r2SCAN+rVV10 run on Al₅Fe [I4/mcm, no. 140], neutral Al_Fe, supercell of 24 atoms finished: average DOS within approximately ±0.4 eV of the Fermi level = 0.371 states/eV per atom
rev-vdW-DF2 run on Cr₅B₆ [Cmmm, no. 65] finished: average DOS within approximately ±0.4 eV of the Fermi level = 0.665 states/eV per atom
vdW-DF-cx run on Cu3SbSe4 [P-43m], I substituting for Se, 1 in 16 finished: average DOS within approximately ±0.4 eV of the Fermi level = 0.449 states/eV per atom
DFT-PBEsol run on TiNb₃Hf₃C₇ [Cm, no. 8], neutral V_Nb (site 2 of 3), supercell of 42 atoms finished: average DOS within approximately ±0.4 eV of the Fermi level = 0.255 states/eV per atom
r2SCAN+D3(BJ)-ATM+SOC run on Ag₃Au₂Mg₄ [P3̄m1, no. 164], neutral Mg_Ag (8-fold site), supercell of 36 atoms finished: average DOS within approximately ±0.4 eV of the Fermi level = 0.260 states/eV per atom
r2SCAN+D3(BJ)-ATM run on BaCuO2 [P3121] finished: average DOS within approximately ±0.4 eV of the Fermi level = 0.520 states/eV per atom
DFT-HSE06 run on Sn₂In₃AgS₈ [R3m, no. 160], Te_S (next to 1 Ag, 2 In and 1 Sn), 1 of 16 replaced (remark: doubtful: the average over energy may be far from the value at the Fermi level itself, and can even change the other way) finished: average DOS within approximately ±0.4 eV of the Fermi level = 0.042 states/eV per atom
DFT-PBEsol run on BiWSc₂O₈ [Cmmm, no. 65] finished: average DOS within approximately ±0.4 eV of the Fermi level = 0.112 states/eV per atom
MS-PBEl run on Ag₂Ba [Cmmm, no. 65] (remark: doubtful) finished: average DOS within approximately ±0.4 eV of the Fermi level = 0.395 states/eV per atom
DFT (LDA) run on Cu₅Pd [Cmmm, no. 65], Zn_Pd, with 16.7% zinc finished: average DOS within approximately ±0.4 eV of the Fermi level = 0.306 states/eV per atom
DFT-r2SCAN run on Zn₂NiIr₂FeTa₂ [P4̄m2, no. 115], neutral Zn_Ta, supercell of 32 atoms finished: average DOS within approximately ±0.4 eV of the Fermi level = 0.408 states/eV per atom, spin polarisation near the Fermi level = -6.71 %, total spin moment ms of the cell = 4.841 μB, max. atomic spin moment ms = 2.186 μB
DFT-HSE06 run on BaFeNiP2 [C2], neutral Fe vacancy, 30-atom cell finished: average DOS within approximately ±0.4 eV of the Fermi level = 0.323 states/eV per atom, spin polarisation near the Fermi level = -5.79 %, total spin moment ms of the cell = 1.125 μB, max. atomic spin moment ms = 2.986 μB
r2SCAN+SOC run on NiRuY₂ [P4/mmm, no. 123], Hf_Y, 1 of 16 replaced finished: average DOS within approximately ±0.4 eV of the Fermi level = 0.465 states/eV per atom
DFT-PBEsol run on Cr₃N [P312, no. 149], neutral Heᵢ, supercell of 24 atoms finished: average DOS within approximately ±0.4 eV of the Fermi level = 0.855 states/eV per atom
DFT-r2SCAN run on 6R-TaSe₂, Sr_Ta (site 1 of 2), 1 of 8 replaced finished: average DOS within approximately ±0.4 eV of the Fermi level = 0.437 states/eV per atom
BLYP run on Ta5Nb3C8 [R-3m] finished: average DOS within approximately ±0.4 eV of the Fermi level = 0.349 states/eV per atom
optB86b-vdW run on Ti₃Zr₃GeSi₂ [P31m, no. 157], neutral V_Zr, supercell of 27 atoms finished: average DOS within approximately ±0.4 eV of the Fermi level = 0.870 states/eV per atom
DFT-r2SCAN run on Ag₃Pt₄Pd [Amm2, no. 38] finished: average DOS within approximately ±0.4 eV of the Fermi level = 0.720 states/eV per atom, enthalpy of mixing ΔH_mix from the Amm2 end members Pt₅Ag₃ and Pd₅Ag₃ = -5.582 meV atom⁻¹
HSE12 run on Cu₆La₂P₃ [P31m, no. 157], neutral Laᵢ, supercell of 33 atoms finished: average DOS within approximately ±0.4 eV of the Fermi level = 0.256 states/eV per atom
r2SCAN+rVV10 run on Al₂Ni₃Pt₄ [C2/m, no. 12], Pd_Pt (next to 4 Al, 4 Ni and 4 Pt), 1 of 16 replaced finished: average DOS within approximately ±0.4 eV of the Fermi level = 0.951 states/eV per atom
DFT-r2SCAN run on Ca2TiRh4As3 [P-4m2], neutral Rh interstitial, 30-atom cell finished: average DOS within approximately ±0.4 eV of the Fermi level = 0.535 states/eV per atom
rVV10 run on MoZrGe [Pnma, no. 62] finished: average DOS within approximately ±0.4 eV of the Fermi level = 0.492 states/eV per atom
DFT-r2SCAN run on Y2ScZr3N6 [C2/m] finished: average DOS within approximately ±0.4 eV of the Fermi level = 0.248 states/eV per atom
WC run on Zn₈V [I4/mmm, no. 139] finished: average DOS within approximately ±0.4 eV of the Fermi level = 0.512 states/eV per atom, spin polarisation near the Fermi level = 16.11 %, max. atomic spin moment ms = 1.055 μB
DFT-HSE06 run on AlB2-type NbB₂ [P6/mmm, no. 191], Ba_Nb, 1 of 8 replaced finished: average DOS within approximately ±0.4 eV of the Fermi level = 0.288 states/eV per atom
HSE12s run on Mg2YPd3 [P4/mmm], La substituting for Y, 1 in 4 finished: average DOS within approximately ±0.4 eV of the Fermi level = 0.379 states/eV per atom
DFT-PBEsol run on Sn₂YMg [I4̄2m, no. 121] finished: average DOS within approximately ±0.4 eV of the Fermi level = 0.286 states/eV per atom
r2SCAN+rVV10+SOC run on WCo₂Si₂ [I4/mmm, no. 139], Mo_W, 1 of 5 replaced finished: average DOS within approximately ±0.4 eV of the Fermi level = 0.653 states/eV per atom
DFT-PBEsol run on Al₄Sc₅La [P4/mmm, no. 123], Y_La, 1 of 4 replaced finished: average DOS within approximately ±0.4 eV of the Fermi level = 0.685 states/eV per atom
HISS run on NbV4Pt5 [P4/mmm] finished: average DOS within approximately ±0.4 eV of the Fermi level = 0.425 states/eV per atom
DFT-r2SCAN run on V₂Ti₂Si₃ [C2/m, no. 12] finished: average DOS within approximately ±0.4 eV of the Fermi level = 0.591 states/eV per atom
r2SCAN+rVV10 run on CrMn₄O₈ [C2/m, no. 12], neutral V_Mn (site 1 of 3), supercell of 26 atoms (remark: not the ground state) finished: average DOS within approximately ±0.4 eV of the Fermi level = 0.086 states/eV per atom, spin polarisation near the Fermi level = 92.40 %, total spin moment ms of the cell = 29 μB, max. atomic spin moment ms = 4.148 μB